Calculated properties

otherwise hydrogen-covered silicon (001)-(2×1) surface with SB steps in the rebonded configuration, reaction SiH2Cl* + H* → SiH2* + HCl(g) (elimination from an adsorbed fragment; the group's Cl leaves with the other site's H, and its Si atom bonds to that site) at two neighbouring rebonded atoms at a step's foot (Si-SiH2Cl and Si-H), in-plane supercell area 4.73 nm² by r²SCAN+rVV10 => zero-point energy correction to the activation energy -0.12 eV, ZPE correction to the reaction energy, with separated products as the final state -0.08 eV
low-cristobalite SiO2(101) with 4.9 single silanol groups per square nanometre, reaction O-AlMe(OiPr)* + O3 → O-Al(OiPr)(OOOMe)* (oxidant's insertion; following O-H* + AlMe2(OiPr) → O-AlMe(OiPr)* + CH4; the grafted Al is bonded to one O and one OH of the surface), in-plane supercell area 1.63 nm² by r²SCAN+rVV10 => zero-point energy correction to the activation energy from the adsorbed state 0.00 eV, zero-point vibrational contribution to the energy of the activated complex, relative to the separated reactants 0.02 eV, zero-point vibrational contribution to ΔE_ads in the pre-reaction state 0.03 eV, zero-point correction to ΔE_rxn, from the separated reactants to the product 0.18 eV